Computed values

Compound & System & Theory & Remark & Result \\
\hline
hydroxylated monoclinic HfO₂(1̄11) slab with a terminal OH density of 2.3 nm⁻² and a bridging OH density of 2.3 nm⁻² & bis(ethylcyclopentadienyl)ruthenium adsorbed on a full inhibitor layer of (dimethylamino)trimethylsilane (bound by SiMe3(NMe2) + H* → SiC3H9* + C2H7N; 3.1 per nm²), 1.31 nm² cell, gas at 10 Pa & transition-state theory on optB88-vdW//r2SCAN+rVV10 & not checked against measurements; crowded by its periodic images; with estimated vibrations & log10 of the equilibrium fractional coverage by the intact molecule, ignoring reactions (250 °C) -6.9 \\
bare TiN(100) & reaction [C6H6N]* + Mo(MeCp)(CO)2(NO) → [C6H6N]Mo(MeCp)(CO)(NO)* + CO (Mo(MeCp)(CO)2(NO) = dicarbonyl(methylcyclopentadienyl)(nitrosyl)molybdenum) at a full inhibitor layer of aniline (bound by aniline → C6H6N* + ½ H2; 4.5 per nm²), less one molecule per cell,, 1.78 nm² cell & rev-vdW-DF2//r2SCAN+rVV10 & not checked against measurements; from a constrained structure, not a true saddle & transition-state energy (relative to the separated reactants) 1.18 eV \\
clean Ge(100)-p(2×2) with buckled dimers vs. amorphous SiO₂ with 4.1 OH/nm² & initial uptake of SiCl4 with no inhibitor, precursor at 10 Pa & transition-state theory on rev-vdW-DF2//r2SCAN+rVV10 (no better than guessing on published processes) & this method missed its lab check on sticking probabilities; first steps on ideal surfaces, not a film's selectivity; one patch of a glass that a learned potential made; the reference surface relaxed to a lower form; the slab has a lower form; this approach missed its lab check on selectivity; uptake on bare Ge may be too low & log10 of the uptake rate on bare Ge over that on SiO2 (400 °C) 3.5 \\
clean Cu(111) & reaction Hf(OiPr)4 → C12H27HfO4* + H* (by C-H scission; Hf(OiPr)4 = tetraisopropoxohafnium) at a full inhibitor layer of butanethiol (bound by BuSH → C4H9S* + ½ H2; 6.1 per nm²), 1.48 nm² cell, gas at 10 Pa & transition-state theory on r2SCAN+rVV10 & not checked against measurements; a surface atom is drawn up, over an unknown barrier; from a constrained structure, not a true saddle; the final products' energy is unknown; with estimated vibrations & log10 of the net rate per site in s⁻¹, ignoring competing reactions (150 °C) -37.9; log10 of the net rate per site in s⁻¹, ignoring competing reactions (250 °C) -31.3; log10 of the net rate per site in s⁻¹, ignoring competing reactions (350 °C) -26.8 \\